Calculated properties

Calculations on an O vacancy in amorphous In-Zn oxide (In:Zn = 1:1) (162-atom sample no. 4) with HSE06 (relaxed in HSE06) + transition-state theory with r2SCAN prefactors (remark: a learned potential made the glass; not checked against measurements) yield a log10 of the diffusion pre-exponential factor D0 in cm²/s, charge state +2, 100 to 400 °C of -1.5. Calculations on hydrogen interstitial (H_i) in amorphous In-Ga oxide with In:Ga = 1:5 (180-atom sample no. 2) with HSE06 + transition-state theory with r2SCAN prefactors (remark: a learned potential made the glass; the activation energy is too high, to judge by measurements) yield a log10 of the diffusion pre-exponential factor D0 in cm²/s, charge state +1, 100 to 400 °C of -1.7.